Calculations on a (110) film of Co2GaAl (about 8 Å thick, with Mn for the outermost Al) with r²SCAN yield a DOS within ~0.2 eV of E_F of 0.528 states/eV per atom, a spin polarization P close to the Fermi level of -5.12 % and a highest spin moment of any atom of 3.727 μB. Calculations on substitutional zirconium (Zr_Ir) in fcc Ir (1 out of 27) with GGA-PBEsol yield a DOS within ~0.4 eV of E_F of 0.892 states/eV per atom. With r2SCAN+SOC, we obtain for the (001) surface of ZrPtGa2 (space group Pnma) (19.7 Å film) a work function of 4.04 eV. With HSE, we obtain for a neutral lead self-interstitial (Pb_i) in SrPbTeO6 (space group P312) (cell size N_atoms = 27) a theoretical largest energy gap near the Fermi level of 2.416 eV and a theoretical HOMO-LUMO gap of 2.416 eV. With PET-OMat-S (machine-learned potential), we obtain for a neutral Ca vacancy in CaLaZn (space group I4mm) (27-atom cell, from the pure elements) a defect formation enthalpy ΔH_f of 1.35 eV. Calculations on a lanthanum atom occupying a titanium lattice site (La_Ti) (7-fold site) in Ti5Se4 (space group I4/m) (with 20% lanthanum) with LDA yield a DOS within ~0.4 eV of E_F of 0.944 states/eV per atom. With r²SCAN, we obtain for a silicon atom occupying a gallium lattice site (Si_Ga) (site 1 of 2) in Sr2AgGa3 (space group Fmmm) (1 out of 18) a unit-cell parameter a of 8.701 angstrom, a cell length b of 9.044 angstrom, a c of 15.60 angstrom, an average bond length at the dopant site (3 nearest neighbors) of 2.524 angstrom and a per-atom volume change ΔV/V_0 of -0.410 %. Calculations on neutral antisite platinum on the magnesium sublattice (Pt_Mg) in MgHfPtPd (space group F-43m) (cell size N_atoms = 32) with GGA-PBEsol yield a DOS within ~0.4 eV of E_F of 0.541 states/eV per atom. Calculations on a (001)-oriented FrCdI3 surface (space group C2/m) (12.2 Å slab) with GGA-PBEsol yield a conduction band minimum below the vacuum level of 2.90 eV. Calculations on Cs2SnCl4I2 (space group I4/mmm) with rSCAN (remark: doubtful: it includes the strain energy of another functional's geometry) yield a heat of formation of -1.55 eV atom⁻¹. With GGA-PBEsol, we obtain for Mo substituting for Gd (site 2 of 2) in Gd2O3 (space group Ia-3) (1 in 16) an energy of substitution of 6.47 eV. With r2SCAN+rVV10, we obtain for a (11-20)-oriented MoCo3Si5 surface (space group P3m1) (3.8 Å slab) a specific surface energy of 2.38 J m⁻². Calculations on a neutral titanium monovacancy (V_Ti) in Mg2ScTi3S8 (space group R-3m) (cell size N_atoms = 28) with GGA-PBEsol yield a DOS within ~0.4 eV of E_F of 0.323 states/eV per atom. Calculations on neutral antisite vanadium on the titanium sublattice in Zr2Ti2VC5 (space group R-3m) (cell size N_atoms = 40) with r²SCAN yield a DOS within ~0.4 eV of E_F of 0.261 states/eV per atom. Calculations on Au4InSn2 (space group Pbam) with GGA-PBEsol yield a minimum optical phonon frequency ω_min at the Γ point (imaginary modes negative) of 25.50 1/cm. With r²SCAN, we obtain for a (100)-oriented LiBa2AlS4 surface (space group P21/m) (13.7 Å slab) a conduction band minimum below the vacuum level of 3.08 eV. With HSE, we obtain for SnGeS2Se2 (space group P21/m) a theoretical band gap of 1.08 eV. With PBEsol+DMFT, we obtain for a (100) film of Ni5Ge (about 11 Å thick, with Pt for the outermost Ni) a maximum dynamically screened moment of a d shell in the paramagnetic state of 0.246 μB, a largest instantaneous d-shell magnetic moment of 1.025 μB and a quasiparticle mass enhancement 1/Z of 1.625. With LDA, we obtain for the (11-20) surface of Ge3C (space group R-3m) (9.1 Å film) (remark: doubtful: it includes the strain energy of another functional's geometry) a specific surface energy of 0.89 J m⁻². With r²SCAN, we obtain for the (11-20) surface of Ba2MgSn6 (space group P-3m1) (10.4 Å film) a DOS within ~0.2 eV of E_F of 0.411 states/eV per atom. With GGA-PBEsol, we obtain for a (11-20)-oriented Cd4ZnSSe4 surface (space group R3m) (8.4 Å slab) a specific surface energy of 0.33 J m⁻². With r2SCAN+rVV10, we obtain for W2Co3Ni3 (space group R32) (remark: doubtful: it includes the strain energy of another functional's geometry) a heat of formation of 0.11 eV atom⁻¹. Calculations on TaIr (space group Pmma) with vdW-DF2 yield a DOS within ~0.4 eV of E_F of 0.787 states/eV per atom. With WC, we obtain for a (0001)-oriented MgCoO3 surface (space group R-3) (9.0 Å slab) (remark: doubtful: it includes the strain energy of another functional's geometry) a specific surface energy of 0.91 J m⁻². With HSE12s, we obtain for a (110)-oriented Hf2Pt3Pd surface (space group P4mm) (9.7 Å slab) (remark: doubtful) a DOS within ~0.2 eV of E_F of 0.264 states/eV per atom. With GGA-PBEsol, we obtain for V6AlN (space group R-3) a theoretical band gap of 0.00 eV. Calculations on Na substituting for K in FrKCl2 (space group R-3m) (1 in 7) with GGA-PBEsol yield an energy of substitution of 0.55 eV. Calculations on a (110)-oriented CaY2Ru surface (space group P4/mmm) (12.0 Å slab) with HISS yield a theoretical band gap of 0.00 eV. With GGA-PBEsol, we obtain for a potassium atom occupying a strontium lattice site (K_Sr) in Sr2PdGa10 (space group I4/mmm) (1 out of 4) (remark: doubtful: it relaxed to a cell whose proportions differ from the given one's by over 8%) an energy of substitution of 1.51 eV. With GGA-PBEsol, we obtain for Sc3Pd2In3 (space group P-62m) a DOS within ~0.4 eV of E_F of 0.583 states/eV per atom. Calculations on the (110) surface of TlPbBr3 (space group Cmcm) (12.4 Å film) with r²SCAN yield an ionization potential (IP) of 6.48 eV. With GGA-PBEsol, we obtain for a (10-11)-oriented Sc4Ir2Pt surface (space group R-3m) (11.5 Å slab) a DOS within ~0.2 eV of E_F of 0.733 states/eV per atom.